Calculated properties

At the DFT-r2SCAN level, MnO2 [Pbcn] shows a magnetic moment of 0.00 μ_B/atom.

At the DFT-r2SCAN level, ZnCaS2 [P6_3mc] shows a magnetic moment of 0.00 μ_B/atom.

At the DFT-r2SCAN level, AlKO2 [P4_12_12] shows a magnetic moment of 0.00 μ_B/atom.

At the r²SCAN+rVV10 level, CoGd6Cl10 [P-1] shows a magnetic moment of 0.00 μ_B/atom.

At the DFT-PBEsol level, Li3BaMg [Cm] shows a magnetic moment of 0.00 μ_B/atom.

At the r²SCAN+D4 level, BiSI [P3m1] shows a magnetic moment of 0.00 μ_B/atom.

According to DFT-r2SCAN, CoTiH6 [F-43m] has a magnetic moment of 0.00 μ_B/atom.

According to DFT-HSE06, AlLi5O4 [Pmmn] has a magnetic moment of 0.00 μ_B/atom.

According to r²SCAN+rVV10, MgSO4·H2O [C2/c] has a magnetic moment of 0.00 μ_B/atom.

At the DFT-PBE level, TiCoAs [Pnma] shows a magnetic moment of 0.00 μ_B/atom.

According to DFT-r2SCAN, Cr2CuKS4 [C2] (remark: the magnetic order is undecided) has a magnetic moment of 0.75 μ_B/atom.

At the DFT-r2SCAN level, AgMgSb [P-62m] shows a magnetic moment of 0.00 μ_B/atom.